Simulation summary

GaAl5N4P2 (space group P3m1); PET-MAD-S 1.6 (machine-learned potential); bulk modulus K: 147 GPa
TiRuFeGe (space group F-43m); WC; bulk modulus K: 239 GPa
AlAsGeSe (space group #156); MACE-MPA-0+D3(BJ) (machine-learned potential); bulk modulus K: 33 GPa
Ta₂NbCN₂ (space group #6); PET-OMAD-S (machine-learned potential); bulk modulus K: 283 GPa
BaCaGa (space group P4/nmm); HSE06; bulk modulus K: 20 GPa
HfIr₂Zn (space group #123); PBEsol; bulk modulus K: 233 GPa
CaScCu₂Al₂ (space group #164); SevenNet-0 (machine-learned potential); bulk modulus K: 60 GPa
RbGaBr₃ (space group #12); PBEsol; bulk modulus K: 8 GPa
La3SnO (space group Pm-3m); SevenNet-0 (machine-learned potential); bulk modulus K: 67 GPa
Zn₅SSe₃Te (space group #160); SevenNet-l3i5 (machine-learned potential); bulk modulus K: 56 GPa
AsSeCl (space group P3m1); PET-MAD-S 1.6+D3(BJ) (machine-learned potential); bulk modulus K: 30 GPa
YZr2Cu (space group P4mm); PBEsol; bulk modulus K: 81 GPa
Cd₄Zn₂SeS₃Te₂ (space group #5); Stillinger-Weber (force field); bulk modulus K: 62 GPa
InGa₃P₂Sb₂ (space group #160); PET-OMAD-S (machine-learned potential); bulk modulus K: 56 GPa
TiPdZnAl (space group #216); HSE06; bulk modulus K: 142 GPa
RuNi2AgAl4 (space group P4/mmm); SevenNet-0 (machine-learned potential); bulk modulus K: 156 GPa
Cd₄ZnS₃Se₂ (space group #160); PBEsol; bulk modulus K: 60 GPa
MgCuZn₂O₄ (space group #25); rVV10; bulk modulus K: 61 GPa
Li₂ScBS₄ (space group #82); MACE-MPA-0+D3(BJ) (machine-learned potential); bulk modulus K: 54 GPa
Lu2YBiO6 (space group R3); PBEsol; bulk modulus K: 139 GPa
Rb2PbZnF6 (space group Fm-3m); PBEsol; bulk modulus K: 59 GPa
Ca3Ga2Sb4 (space group C2/c); PBEsol; bulk modulus K: 39 GPa
WRu₂Pt (space group #123); PBEsol; bulk modulus K: 340 GPa
LaFeGe (space group #109); PET-OMat-S (machine-learned potential) (remark: not the ground state); bulk modulus K: 50 GPa
La₂Rh₃Ge (space group #166); PBEsol; bulk modulus K: 137 GPa
SrPbS₂O₈ (space group #164); PBEsol; bulk modulus K: 57 GPa
Sc4Pd4AgAu3 (space group Imm2); PET-MAD-S 1.6 (machine-learned potential); bulk modulus K: 110 GPa
HfSn4Se9Te (space group P3m1); rVV10; bulk modulus K: 34 GPa
MgHgSi2P4 (space group I-4); PBEsol; bulk modulus K: 81 GPa
RbNaZn2P2 (space group P4mm); PET-MAD-S 1.6 (machine-learned potential); bulk modulus K: 31 GPa
MgCd2ZnO4 (space group R3m); PBEsol; bulk modulus K: 113 GPa
BAl4As5 (space group I-4); MACE-MPA-0 (machine-learned potential); bulk modulus K: 82 GPa